harmonic transition-state theory on r2SCAN+rVV10//rev-vdW-DF2 predicts that the reaction NHNH* → 2 NH* on Mo/N-terminated β-Mo2N(001) (remark: the same calculation in rev-vdW-DF2 missed its lab check on barriers) has a log10 k_f(200 °C) in s⁻¹ of 1.6, a log10 k_f(300 °C) in s⁻¹ of 3.8, a log10 k_f(400 °C) in s⁻¹ of 5.3, a log10 k_b (s⁻¹ per site, unit coverages) at 300 °C of -8.9 and a log10 of the reactive sticking coefficient at 300 °C of 0.0. DFT-r2SCAN predicts that a Ga atom (neighbours O at 1.82, 1.88 and 1.88 Å; nearest metal Zn at 2.84 Å; 1.64 Å from the defect) with the most spin in its sphere at an O vacancy (charge +1; the missing O was bonded to 1 Ga and 3 Zn; nearest metals Ga at 1.6 Å, Zn at 2.0 Å, Zn at 2.7 Å, Zn at 2.8 Å and Ga at 3.6 Å) in amorphous InGaZnO4 (remark: not checked against measurements; a learned potential made the glass; this method's Ga and In couplings were 30 to 70% too small in two measured radicals; the isotropic part lacks core polarization; this form is never the stable one in HSE06) has an a_iso for ⁶⁹Ga of 1940 MHz, a ⁶⁹Ga principal HFCC (smallest in magnitude) of 1859 MHz, a principal value of A(⁶⁹Ga) with the second-largest magnitude of 1861 MHz and a ⁶⁹Ga hyperfine tensor eigenvalue of greatest magnitude of 2100 MHz. DFT-r2SCAN predicts that Y on B's site in Al7BN8 (Cm) (an ordered alloy) has a nearest-neighbour distance d_NN of Y (neighbour: N), charge +1 of 2.18 angstrom, an off-centre displacement of the Y atom at charge +1 of 0.14 angstrom, a nearest-neighbour distance d_NN of Y (neighbour: N), charge 0 of 2.18 angstrom and an off-centre displacement of the Y atom at charge 0 of 0.19 angstrom. PBE0-D3(BJ)//ωB97X-D3(BJ) gives the gas-phase dissociative ionization e⁻ + VOBr3 → VOBr2⁺ + Br + 2 e⁻ (remark: not checked against measurements) a 0 K thermochemical threshold energy of 12.26 eV. r2SCAN+rVV10 gives (Al, Mo) co-doped anatase TiO2 (2 Al_Ti + 1 Mo_Ti in 8 f.u.) (lowest-energy config. found, stress = 0, SG Cm) (remark: not checked against measurements) a shortest crystallographic axis length of 3.738 angstrom, an intermediate unit-cell length of 3.751 angstrom, a largest of the lattice constants a, b and c of 9.442 angstrom, a volume per formula unit of 33.09 Å3 and a largest atomic shift from an ideal position of 0.13 angstrom. ωB97X-D3(BJ) gives the post-reactive complex for HfCl4 + Al(C2H5)3 → Hf(C2H5)Cl3 + Al(C2H5)2Cl (ligand exchange, gas phase) (singlet state) an Al–Cl distance (bond formed in the reaction) of 2.29 angstrom and an Al–Cl Mayer BO (bond made in the reaction) of 0.62. HSE06-D3(BJ)//r2SCAN+rVV10 predicts that the reaction C2H4(g) → C2H4* (addition to dangling bonds; one C atom bonds to each site) at neighbouring atoms of two dimers in one row (bare Ge and bare Ge) on clean Ge(001)-(2×1) (in-plane supercell area 2.56 nm²) (remark: not checked against measurements) has an adsorption energy before reaction (negative if bound) of -0.73 eV and an E_rxn (product vs. separated reactants) of -1.16 eV. B3LYP-D4/C-PCM predicts that the second intermediate in the aqueous oxidation of the Ge-Si bond of Ge(SiH3)2(OH)-SiH3 (a cluster model of SiGe) by HO2⁻ (3 further explicit waters, etchant at 1 mol/L, multistep oxidation; at this point: with the bond broken and nothing in its place) has a length of the Ge–Si bond to the leaving group of 4.346 angstrom. ωB97M-V/SMD//B3LYP-D4 with no outer waters predicts that [VOF4]2- (solvent: water) (distorted square pyramidal, doublet) has a WBI(V–F) of 0.47 and a vanadium–oxo Wiberg bond order (WBO) of 1.85. DFT-r2SCAN gives a defect pair of a silicon dopant on an indium site and an oxygen interstitial in cubic indium oxide (charge state -1, at the In site coordinated by 6 O at 2.13–2.23 Å) (remark: such values missed their lab check) an initial-state O 1s BE shift vs. pristine bulk (one atom, 0.8 Å from defect center) of -0.76 eV, an initial-state O 1s BE shift vs. pristine bulk (one atom, 1.9 Å from defect center) of -0.18 eV, an initial-state O 1s BE shift vs. pristine bulk (one atom at 2.0 Å from the defect center, lower-valued of 2 distinct environments there) of -0.33 eV, an initial-state O 1s core-level shift (CLS, binding-energy scale) from pristine bulk for one atom in the shell 2.0 Å from the defect center, higher in value of the shell's 2 site classes of 0.12 eV, an initial-state O 1s BE shift vs. pristine bulk (one atom, 3.0 Å from defect center) of -0.26 eV and an initial-state O 1s BE shift vs. pristine bulk (one atom, 3.1 Å from defect center) of -0.51 eV. PBEsol ΔSCF on r2SCAN geometries predicts that a defect pair of a gallium dopant on an aluminum site and a nitrogen vacancy defect in 2H-aluminum nitride (charge -1, atom: Al with 3 N at 1.90 to 1.96 Å, 1.8 Å from the defect) (remark: such values missed their lab check, which had only other elements) has an E_B(Al 2p) − E_B(Al 2p, perfect crystal) of -0.84 eV. ωB97X-D3(BJ) gives gaseous ZrOBr2⁺ (doublet, cation of: dibromooxozirconium) a vibrational wavenumber in the harmonic approximation (mode 1 out of 6, lowest first) of 124 cm^-1, a vibrational wavenumber in the harmonic approximation (mode 2 out of 6, lowest first) of 133 cm^-1, a vibrational wavenumber in the harmonic approximation (mode 3 out of 6, lowest first) of 152 cm^-1, a vibrational wavenumber in the harmonic approximation (mode 4 out of 6, lowest first) of 219 cm^-1, a vibrational wavenumber in the harmonic approximation (mode 5 out of 6, lowest first) of 297 cm^-1 and a vibrational wavenumber in the harmonic approximation (mode 6 out of 6, lowest first) of 1067 cm^-1. r2SCAN+rVV10 predicts that one Ga atom on free-standing monolayer 1H-WSe2 with one Se vacancy in the upper face (where it lands from above) (remark: this method missed its lab check) has a z − z_mid, with z_mid the mid-plane of the sheet of 1.94 angstrom. DFT-HSE06 gives a defect pair of an aluminum dopant on a gallium site and an oxygen interstitial in β-gallium oxide (charge -1, spin 1/2, on the Ga site with 6 O at a mean 2.00 Å, about C1 symmetry, nucleus: O with 2 Ga at 1.99 to 2.00 Å and 2 O at 2.12 to 2.13 Å, part of the defect and with the most spin) (remark: this charge is never the stable one) a ¹⁷O hyperfine coupling (A_xx + A_yy + A_zz)/3 of -43.7 MHz, a uniaxial hyperfine constant b of the oxygen-17 nucleus (A∥ = a + 2b) of -116 MHz, a ¹⁷O C_Q of -9.90 MHz, an electric field gradient asymmetry parameter of 0.68, a net spin within the atom's Voronoi cell of 0.693 electrons and a s-projected spin magnetization within the atom's PAW sphere of 0.011 electrons. PBEsol on HSE06 geometries predicts that an O vacancy with added N (charge -1; 0.9 Å into the amorphous InGaZnO4 from the interface; nearest its centre are N at 0.0 Å, Si at 1.7 Å and Ga at 1.9 Å) in a stack of amorphous SiO2 on amorphous InGaZnO4 (remark: atoms' shifts narrowly missed their lab check; one small model of the interface) has a Si 2p ΔBE due to the defect (initial state, single atom, r = 1.7 Å from the defect centre) of -0.75 eV, a Ga 2p ΔBE due to the defect (initial state, single atom, r = 1.9 Å from the defect centre) of -0.51 eV, an In 3d ΔBE due to the defect (initial state, single atom, r = 2.1 Å from the defect centre) of -0.69 eV, a mean initial-state O 1s core-level shift (CLS) in binding energy due to the defect for 2 atoms at 2.7 Å from its centre of -0.36 eV, a mean initial-state O 1s core-level shift (CLS) in binding energy due to the defect for 2 atoms at 2.8 Å from its centre of -0.47 eV and a Zn 2p ΔBE due to the defect (initial state, single atom, r = 2.9 Å from the defect centre) of -0.26 eV. DFT-PBEsol gives polar orthorhombic (Pca21) ZrO2 with La on 12.5% of the cation sites and F on 6.25% of the anion sites (cell relaxed to zero stress, single Zr28La4O60F4 SQS, all units switched together via the tetragonal structure) (remark: not checked against measurements) a barrier height for polarization switching of 43.0 meV per formula unit, an energy of the switched state relative to the initial state, with the dopant sites unchanged of 33.7 meV per formula unit and a half the switched polarization along c of 42.2 μC cm⁻². HISS predicts that a Si dangling bond (backed by three Si, a centre of the Pb family) near the interface of SiO2 on Si(001) (model 2) (1.2 Å into the Si from interface 2, total charge 0, reaction: Si-H + H′2 → Si-H′ + HH′) (remark: one path at one site in one model; the reactants have a lower arrangement; the same calculation in HSE06 missed its lab check) has a barrier for the forward reaction of 2.61 eV and a reaction energy of -0.12 eV. scalar-relativistic r2SCAN gives an isolated pair of neutral Na and Tl atoms (lowest electronic state found) an energy of the highest occupied orbital at an internuclear distance of 2 Å of -3.41 eV, an energy of the highest occupied orbital at an internuclear distance of 2.2 Å of -3.21 eV, an energy of the highest occupied orbital at an internuclear distance of 2.4 Å of -3.05 eV, an energy of the highest occupied orbital at an internuclear distance of 2.6 Å of -2.91 eV and an energy of the highest occupied orbital at an internuclear distance of 2.8 Å of -2.80 eV. harmonic transition-state theory on r2SCAN+rVV10//rev-vdW-DF2 gives *CH3CH2O → *CH3CHO + *H over Mo(110) (remark: the same calculation in rev-vdW-DF2 missed its lab check on barriers) a log10 k_f(200 °C) in s⁻¹ of 5.8, a log10 k_f(300 °C) in s⁻¹ of 7.0, a log10 k_f(400 °C) in s⁻¹ of 7.9 and a log10 k_b (s⁻¹ per site, unit coverages) at 300 °C of 4.0. scalar-relativistic ωB97M-V predicts that an isolated system of one neutral platinum atom and one neutral bismuth atom (head-on approach along the lowest potential curve found, at the stated c.m. energy) (remark: not checked against measurements) has a minimum approach distance at an energy of 300 eV of 1.064 angstrom, a minimum approach distance at an energy of 1000 eV of 0.807 angstrom and a minimum approach distance at an energy of 3000 eV of 0.605 angstrom. r2SCAN on HSE06 geometries predicts that C on O's site next to C on O's site in alpha-quartz SiO2 (P3221) (charge -1, spin 1/2, about C1 symmetry) has a total carbon spin population of 0.74 electrons, a total oxygen spin population of 0.12 electrons and a total silicon spin population of 0.13 electrons. rev-vdW-DF2 predicts that Sc(C2H5)I2* → Sc(C2H4)I2* + H* on Al/Sc-terminated Al3Sc(111) (remark: this method puts whole depositions too far uphill) has a ΔE of reaction with adsorbates at infinite separation of 0.09 eV. PBE0-D3(BJ) predicts that the gas-phase reaction W(OEt)6 + H2O → W(OH)(OEt)5 + EtOH has an imaginary frequency of the transition state (absolute value) of 657 cm^-1, an O-H distance of the breaking bond at the TS of 1.161 angstrom, a W-O distance of the breaking bond at the TS of 2.194 angstrom, a TS O-H bond distance (bond being made) of 1.209 angstrom and a TS W-O bond distance (bond being made) of 2.238 angstrom. DFT-r2SCAN predicts that an O vacancy holding one H in amorphous In-Zn oxide (In:Zn = 1:3) (Zn-bound H in charge state -1, bond length 1.58 Å, min. H···O separation 2.69 Å) (remark: a learned potential made the glass; this method's wavenumbers just missed their lab check) has a frequency of the highest harmonic H mode of 1695 cm^-1 and a Bader charge of H of -0.45 e.